Calculated properties

Compound; Symmetry; Method; Absorptive part of the interband relative permittivity at 3 eV; Absorptive part of the interband relative permittivity at 5 eV
Sr2AgAu3Ga4; No. 115; r2SCAN; 5.5; 5.9